DFT results

- dicobalt hexacarbonyl tert-butylacetylene adsorbed on fluorinated monoclinic HfO2(-111), with 18.3 F per nm², associative (non-dissociative) adsorption at 0.76 nm⁻²: rev-vdW-DF2//r2SCAN+rVV10 (remark: not checked against measurements; the surface is metastable, as it has a lower form; a bond of the surface opens) electronic adsorption energy ΔE$_{ads}$, exothermic negative -0.64 eV
- clean Al(111), surface Al atom (bonded to 2 Al, and to 2 O and Cl of the adsorbate; 1.2 Å above the adsorbate-free surface's top heavy atom) beside reacted MoO2Cl2 (split into ClMo (on Al), 2 × O (on Al) and Cl (on Al)), coverage 0.91 × 10¹⁴ cm⁻²: RPBE ΔSCF on r2SCAN+rVV10 geometries (remark: its lab check passed, but had no case like this; other products may be lower) binding energy of the Al 2p3/2 photoemission line (zero at the Fermi level, calibrated using one measured line) 73.80 eV, Al 2p3/2 binding energy shift relative to the substrate peak 1.16 eV
- zb-AlN:Ca,Hf with Ca on 25% and Hf on 25% of cation sites, fully relaxed Al$_{24}$Ca$_{12}$Hf$_{12}$N$_{48}$ supercell, one special quasi-random structure: r2SCAN+rVV10 mean Al charge state from Bader partitioning, positive for electron loss 2.47 e, mean Hf charge state from Bader partitioning, positive for electron loss 2.27 e, mean Ca charge state from Bader partitioning, positive for electron loss 1.43 e, mean N charge state from Bader partitioning, positive for electron loss -2.16 e
- Si:HfO$_{2}$ in the antipolar Pbca phase, 6.25 cation% Si, 0% biaxial strain relative to the polar phase's (001) plane, lowest-energy orientation for this phase, one Hf$_{30}$Si$_{2}$O$_{64}$ SQS cell: HSE06 on r2SCAN+rVV10 geometries (remark: not checked against measurements) ΔE relative to the polar Pca2_1 film 34.5 meV per formula unit
- gas-phase dissociation GeHMe → GeMe + H: B2GP-PLYP-D3(BJ)//ωB97X-D3(BJ) (remark: not checked against measurements) bond dissociation energy (BDE) at 0 K 2.82 eV
- Fe–Ir pair (neutral atoms, isolated), lowest-energy electronic solution found, vs. two non-interacting atoms: scalar-relativistic r2SCAN (remark: not checked against measurements) potential energy of interaction with the atoms 0.7 Å apart 718.6 eV, potential energy of interaction with the atoms 0.8 Å apart 402.5 eV, potential energy of interaction with the atoms 0.9 Å apart 232.8 eV
- amorphous In-Ga-Zn oxide (In:Ga:Zn = 2:2:1), O atom (bonded to 3 In and 1 Ga; 3.73 Å from the defect) at interstitial H (charge -1; as H on metal; nearest metals In at 1.9 Å, In at 2.0 Å, Ga at 2.8 Å, Ga at 3.0 Å and In at 3.3 Å): LAK on r2SCAN geometries (remark: such values missed their lab check; a learned potential made the glass; usually not the lowest form at this charge) ¹⁷O C_Q 3.56 MHz
- rs-AlN with 50 cation% Ga, fully relaxed Al$_{24}$Ga$_{24}$N$_{48}$ supercell, one special quasi-random structure: r2SCAN+rVV10 a 4.127 Å
- the aqueous cleavage of the Si-As bond of SiH2(OH)-AsH2 (a cluster model of arsenic-doped silicon) by water, 3 further explicit waters, in pure water, direct path with no adduct: r2SCAN-D4/SMD//B3LYP-D4 (remark: this method missed its lab check) activation free energy at 25 °C (largest rise from the reactants or any earlier minimum) 72.1 kJ/mol, log10 k (Eyring, per bond, k in s⁻¹, 25 °C, pure water) 0.2
- gas-phase dissociative electron attachment e⁻ + SiF2(OiPr) → SiF(OiPr)⁻ + F: r2SCAN-D4//ωB97X-D3(BJ) (remark: not checked against measurements) thermochemical threshold E$_{th}$(0 K) 4.57 eV
- Ge (Fd-3m), in tension along [221], other stresses relaxed: DFT-r2SCAN lowest vibrational frequency of a small supercell strained 17.5% in tension (rigid translations removed, imaginary shown as negative) 1.94 THz
- (100) 180° domain wall in orthorhombic Pca21 ZrO$_{2}$, tetragonal arrangement kept, polar layers translated by half a lattice period, biaxial strain -2% across the polar direction: DFT-PBEsol (remark: not checked against measurements) polarisation change across the wall, with oxygen remaining in its cation tetrahedron 122.0 μC/cm²
- tetragonal (P42/nmc) HfO$_{2}$ doped with 6.25 at.% Ce (cation basis), -1% biaxial strain relative to the polar phase's (111) plane, lowest-energy orientation for this phase, one Hf$_{30}$Ce$_{2}$O$_{64}$ SQS cell: r2SCAN+rVV10 (remark: the tetragonal cell is distorted, and is tetragonal only on average) mean Born dynamical charge of Ce 5.37 e, mean Born dynamical charge of Hf 5.02 e, mean Born dynamical charge of O -2.52 e
- cleavage of the SiFCl–Cl bond in gas-phase SiFCl$_{2}$: ωB97M-V//ωB97X-D3(BJ) (remark: not checked against measurements) bond dissociation energy (BDE) at 0 K 2.60 eV
- CoSi2 (Fm-3m), fluorite-type structure, in tension along [111], other stresses relaxed: DFT-r2SCAN (remark: the structure may change to another form before the highest stress; past the first instability in r2SCAN) transverse strain ε$_{⊥}$ orthogonal to [1$\bar{1}$0] and the load under an applied tensile strain of 25% -5.4 %, transverse strain ε$_{⊥}$ orthogonal to [1$\bar{1}$0] and the load under an applied tensile strain of 27.5% -5.8 %, transverse strain ε$_{⊥}$ orthogonal to [1$\bar{1}$0] and the load under an applied tensile strain of 30% -6.2 %, transverse strain ε$_{⊥}$ orthogonal to [1$\bar{1}$0] and the load under an applied tensile strain of 32.5% -6.6 %, transverse strain ε$_{⊥}$ orthogonal to [1$\bar{1}$0] and the load under an applied tensile strain of 35% -7.1 %, transverse strain ε$_{⊥}$ orthogonal to [1$\bar{1}$0] and the load under an applied tensile strain of 37.5% -7.9 %
- α-cristobalite SiO2(101) with 4.9 single silanols per nm², C atom (in C3H9OSi; bonded to 3 H and Si; one of 2 alike) of the adsorbed product of the step O-SiMe3* + H2O2 → O-SiMe2(OMe)* + H2O (earlier: SiMe3(NMe2) binds at O-H and loses NMe2 as HNMe2), coverage 0.61 per nm²: PBEsol ΔSCF on r2SCAN+rVV10 geometries (remark: its lab check passed, but had no case like this; the product may have lower forms) C 1s core-electron binding energy (CEBE) from the adsorbate-free substrate's vacuum level on a scale anchored to one measured line 289.90 eV
- otherwise clean Si(001) 2×1 surface with one substitutional Ga atom dimerised with the first atom, reaction H* + H* → H2(g) (recombinative desorption) at neighbouring atoms of two dimers in one row (Si-H and Si-H), A = 2.36 nm² per surface cell: RPBE//r2SCAN+rVV10 (remark: r2SCAN+rVV10 missed its lab check on barriers; a bare dimer is flat rather than buckled in some state) activation energy E$_{a}$ 2.03 eV, energy barrier of the reverse surface reaction, from adsorbed products 0.10 eV
- one Sb atom on free-standing pristine monolayer 1H-MoS2: rev-vdW-DF2 on r2SCAN+rVV10 geometries (remark: the same calculation in r2SCAN+rVV10 missed its lab check) adsorption energy at the most stable site, relative to the isolated atom (positive = bound) 0.49 eV, E$_{TS}$ − E$_{free}$ atom for penetration through the sheet 5.58 eV
- θ-TaN(0001), with a full layer of NH in the places of the next N, HfCl4 adsorbed, cell footprint 0.89 nm², gas pressure set to 10 Pa: transition-state theory on rev-vdW-DF2//r2SCAN+rVV10 (remark: not checked against measurements; its electronic state is in doubt) lg θ$_{eq}$ for molecular adsorption at 250 °C, with no reactions considered -3.3
- clean (0001)-oriented α-Al$_{2}$O$_{3}$ surface, C atom (in C3H9Si; bonded to 3 H and Si; C-Si 1.85 Å; one of 2 alike) of the adsorbed product of the step SiMe3Cl → SiMe3* + Cl*, coverage 0.73 × 10¹⁴ cm⁻²: HSE06 ΔSCF on r2SCAN+rVV10 geometries (remark: its lab check passed, but had no case like this; the product may have lower forms) C 1s core-electron binding energy (CEBE) from the adsorbate-free substrate's vacuum level on a scale anchored to one measured line 288.35 eV
- Sc-Al compound ScAl (Pm$\bar{3}$m, cubic), point defect $\mathrm{Al_{i}}$, near-⟨-111⟩ Al-Al split interstitial on the Al site: DFT-r2SCAN relaxation volume in a 108-site supercell 28.8 Å^3, Bader charge on the interstitial Al atom -0.83 e
- Ru-Al compound RuAl (Pm$\bar{3}$m, cubic), surface step with line direction [1$\bar{1}$0] on the (110) plane, stepped (4 4 $\bar{1}$) surface, terraces 11.9 Å across, non-reconstructed one-layer step, edge termination of second-lowest PBEsol formation energy with chemical potentials halfway between their limits, most undercoordinated atom Ru (7 neighbors), depleted in Al by 0.5 atoms per repeat length relative to bulk and terraces, mean for Al with 10 neighbors inside a 3.09 Å radius: DFT-PBEsol outward displacement from the bulk position normal to the vicinal surface -0.02 Å, average relative bond-length change Δd/d$_{bulk}$ -0.6 %
- isolated slab with 6 metal-atom layers built from bulk P42/nmc HfO$_{2}$ in the (101) orientation, indexed on a 3.6 × 3.6 × 5.2 Å cell, bare, doped with 1 Nb for Hf and 1 N for O per 45 Å² cell, dopants in the outermost cation layer: r2SCAN+rVV10 (remark: not checked against measurements; the doped film is only metastable) solution energy (taking up monoclinic NbON and giving off monoclinic HfO2) 0.268 eV per Nb, doping-induced shift of the dopant-side vacuum level relative to the far-side vacuum level -0.09 eV
- glassy Si$_{2}$N$_{2}$O, one Kr atom: transition-state theory on r2SCAN+rVV10 (remark: not checked against measurements; a learned potential made the glass; uncertain by an order of magnitude or more; a real film may be far more permeable) base-10 logarithm of the dilute-gas permeability P in mol/(m s Pa) at 25 °C, median across 5 cells -124.3, base-10 logarithm of the dilute-gas permeability P in mol/(m s Pa) at 200 °C, median across 5 cells -83.8, base-10 logarithm of the dilute-gas permeability P in mol/(m s Pa) at 400 °C, median across 5 cells -63.3, base-10 logarithm of the dilute-gas permeability P in mol/(m s Pa) at 900 °C, median across 5 cells -42.5